{"formula": "aqueous-phase silicon–nitrogen bond cleavage by H3PO4 in hydrogen-rich nitride or polysilazane modeled as the SiH3–NHSiH3 cluster", "case": "associative pathway, 3 additional explicit waters, etchant concentration 1 mol/L", "xc": "LC-ωPBE-D3(BJ)/SMD//B3LYP-D4", "remark": "this method missed its lab check; rough, as its top isn't a saddle; ωB97M-V's Si-N barriers are far below those from measured etch rates", "activation free energy at 25 °C (largest rise from the reactants or any earlier minimum) [kJ mol⁻¹]": 53.6, "log10(k_Eyring/s⁻¹) per bond at 25 °C with 1 mol/L etchant": 3.4}
{"formula": "H2PO4⁻ attack on SiF3-OH in aqueous solution with Si–O bond cleavage", "case": "associative pathway, 3 additional explicit waters, etchant concentration 1 mol/L", "xc": "r2SCAN-D4/SMD//B3LYP-D4", "remark": "this method missed its lab check", "activation free energy at 25 °C (largest rise from the reactants or any earlier minimum) [kJ mol⁻¹]": 42.2, "log10(k_Eyring/s⁻¹) per bond at 25 °C with 1 mol/L etchant": 5.4}
{"formula": "the aqueous cleavage of the Si-O bond of SiF3-OGa(OH)2(H2O) (a cluster model of a silicate of Ga) by F⁻", "case": "3 further explicit waters, etchant at 1 mol/L, associative path", "xc": "LC-ωPBE-D3(BJ)/SMD//B3LYP-D4", "remark": "this method missed its lab check; the metal has fewer neighbors than in many solids, so may react far more easily than its film; the metal may hold too few waters; forms with a further bridge, which can be much lower, were left out", "activation free energy at 25 °C (largest rise from the reactants or any earlier minimum) [kJ mol⁻¹]": 32.4, "log10(k_Eyring/s⁻¹) per bond at 25 °C with 1 mol/L etchant": 7.1}
{"formula": "Si-H oxidation in Si(OSiH3)(SiH3)2-H by H2O2 with HF in water (Si native oxide cluster model)", "case": "3 extra explicit H2O, preassociated etchant at 1 mol/L, multistep oxidation", "xc": "ωB97M-V/SMD//B3LYP-D4", "remark": "this method missed its lab check", "activation free energy at 25 °C (largest rise from the reactants or any earlier minimum) [kJ mol⁻¹]": 115.1, "log10 of the per-bond transition state theory rate in s⁻¹ at 25 °C with 1 M preformed etchant complex": -7.4}
{"formula": "aqueous-phase H3PO4 attack that cleaves the Sc–O bond of the Sc-silicate model cluster Sc(OH)2(H2O)-OSi(OH)3", "case": "3 additional explicit water molecules, 1 M etchant, alternative to the lowest pathway found, incoming group binds to the metal first", "xc": "PBE0-D3(BJ)/SMD//B3LYP-D4", "remark": "this method missed its lab check; the metal has fewer neighbors than in many solids, so may react far more easily than its film; the metal may hold too few waters; ωB97M-V's barriers on metals are below measured ones; forms with a further bridge, which can be much lower, were left out", "activation free energy at 25 °C (largest rise from the reactants or any earlier minimum) [kJ mol⁻¹]": 64.5}
{"formula": "Cd(OH)(H2O)2-SeH + H2O2 reaction in water (Cd–Se bond oxidation, cluster model of CdSe)", "case": "3 further explicit waters, etchant at 1 mol/L, a second alternative to the lowest path found, multistep oxidation", "xc": "r2SCAN-D4/SMD//B3LYP-D4", "remark": "this method missed its lab check; the vibrations don't confirm a saddle; the metal has fewer neighbors than in many solids, so may react far more easily than its film; the metal may hold too few waters; ωB97M-V's barriers on metals are below measured ones", "activation free energy at 25 °C (largest rise from the reactants or any earlier minimum) [kJ mol⁻¹]": 63.7}
{"formula": "the aqueous cleavage of the Si-N bond of SiF3-NHSi(CH3)3 (a cluster model of SiCN) by OH⁻", "case": "3 further explicit waters, etchant at 1 mol/L, an alternative to the lowest path found, associative path", "xc": "ωB97M-V/C-PCM//B3LYP-D4", "remark": "this method missed its lab check; ωB97M-V's Si-N barriers are far below those from measured etch rates", "activation free energy at 25 °C (largest rise from the reactants or any earlier minimum) [kJ mol⁻¹]": 66.1}
{"formula": "Si–Si bond oxidation by H2O2 in the presence of HCl in water (SiH(SiH3)F-SiH3 cluster model of Si)", "case": "3 extra explicit water molecules, etchant 1 M with components pre-complexed, non-lowest alternative, concerted one-step oxidation", "xc": "r2SCAN-D4/SMD//B3LYP-D4", "remark": "this method missed its lab check", "activation free energy at 25 °C (largest rise from the reactants or any earlier minimum) [kJ mol⁻¹]": 62.7}
{"formula": "the aqueous cleavage of the Mo-O bond of MoO2(OH)-OMoO2OH (a cluster model of MoO3) by OH⁻", "case": "no further explicit waters, etchant at 1 mol/L, hydrolysis", "xc": "ωB97M-V/SMD//B3LYP-D4", "remark": "this method missed its lab check; the metal has fewer neighbors than in many solids, so may react far more easily than its film; the metal may hold too few waters; with so few waters the barrier may be far off; ωB97M-V's barriers on metals are below measured ones; forms with a further bridge, which can be much lower, were left out", "activation free energy at 25 °C (largest rise from the reactants or any earlier minimum) [kJ mol⁻¹]": 19.3, "log10(k_Eyring/s⁻¹) per bond at 25 °C with 1 mol/L etchant": 9.4}
{"formula": "SiH(GeH3)(OH)-H + H2O2 reaction (aqueous Si-H oxidation, cluster model of SiGe)", "case": "extra explicit H2O: 3, etchant: 1 mol/L, path: alternative to lowest found, mechanism: multistep oxidation", "xc": "ωB97M-V/SMD//B3LYP-D4", "remark": "this method missed its lab check; probably too high, as this functional overestimates saddles with a long O-O bond", "activation free energy at 25 °C (largest rise from the reactants or any earlier minimum) [kJ mol⁻¹]": 133.1}
{"formula": "the aqueous cleavage of the Ti-O bond of Ti(OH)3-OSi(OH)3 (a cluster model of a silicate of Ti) by H3PO4", "case": "3 further explicit waters, etchant at 1 mol/L, a path on which the metal first binds the new group", "xc": "ωB97M-V/C-PCM//B3LYP-D4", "remark": "this method missed its lab check; the metal has fewer neighbors than in many solids, so may react far more easily than its film; the metal may hold too few waters; ωB97M-V's barriers on metals are below measured ones; forms with a further bridge, which can be much lower, were left out", "activation free energy at 25 °C (largest rise from the reactants or any earlier minimum) [kJ mol⁻¹]": 49.9, "log10(k_Eyring/s⁻¹) per bond at 25 °C with 1 mol/L etchant": 4.1}
{"formula": "aqueous silicon–hydrogen bond oxidation in the SiH(SiH3)2–H cluster model of Si with HO2⁻ as the oxidant", "case": "multi-step oxidation in 1 M etchant, no added explicit water molecules", "xc": "ωB97M-V/SMD//B3LYP-D4", "remark": "this method missed its lab check; probably too high, as this functional overestimates saddles with a long O-O bond; with so few waters the barrier may be far off", "activation free energy at 25 °C (largest rise from the reactants or any earlier minimum) [kJ mol⁻¹]": 64.0, "log10(k_Eyring/s⁻¹) per bond at 25 °C with 1 mol/L etchant": 1.6, "log10 of the bimolecular Eyring rate constant per bond (L mol⁻¹ s⁻¹, 25 °C, dilute limit)": 3.0}